Simulation summary

1. AuPS2 (Pm), +2% biaxial strain in the (100) plane, other dimensions held: rVV10 strain energy 6.840 meV/atom, ⟨σ_∥⟩ (tension positive) 2.295 GPa
2. BaYF5 (P4/mmm), -0.75% biaxial strain in the (001) plane: BLYP strain energy 0.964 meV/atom, ⟨σ_∥⟩ (tension positive) -1.402 GPa
3. Cu2InGaS4 (I-4), +5.4% shear strain between [001] and [110]: GAM strain energy 8.110 meV/atom, shear stress component 2.235 GPa
4. M'-type YTaO4, applied [010]–[100] shear of +1.5%: DFT-r2SCAN strain energy 0.640 meV/atom, shear stress component 1.113 GPa
5. trigonal Zn4SSe3 (P3m1, No. 156), biaxially strained by -1% in the (0001) plane: DFT-r2SCAN strain energy 1.936 meV/atom, ⟨σ_∥⟩ (tension positive) -1.435 GPa
6. tetragonal Li2BaTiO4 (I-42m, No. 121), uniaxial [001] strain of -0.75%: PET-OMAD-S (machine-learned potential) strain energy 0.180 meV/atom, uniaxial stress σ (positive in tension) -0.600 GPa
7. B-type Y2O3, uniaxial [100] strain of +2.25%: DFT-r2SCAN strain energy 2.905 meV/atom, uniaxial stress σ (positive in tension) 3.030 GPa
8. InGa2P3 (I-4m2), +3% biaxial strain in the (001) plane: GFN1-xTB (tight binding) strain energy 12.18 meV/atom, ⟨σ_∥⟩ (tension positive) 2.689 GPa
9. monoclinic Sr2P2O7 (C2/m, No. 12), applied [001]–[010] shear of +1.12%: DFT-r2SCAN strain energy 0.176 meV/atom, shear stress component 0.342 GPa
10. monoclinic Ag2Ga2S3Te (C2, No. 5), biaxially strained by +0.75% in the (010) plane: DFT-PBEsol strain energy 0.503 meV/atom, ⟨σ_∥⟩ (tension positive) 0.470 GPa
11. Ga2AlNP2 (P3m1), +2% biaxial strain in the (0001) plane: DFT-r2SCAN strain energy 8.895 meV/atom, ⟨σ_∥⟩ (tension positive) 4.055 GPa
12. tetragonal Ca5Se4Te (I4/m, No. 87), biaxially strained by -2% in the (001) plane: PET-OMAD-S+D3(BJ) (machine-learned potential) strain energy 9.532 meV/atom, ⟨σ_∥⟩ (tension positive) -3.203 GPa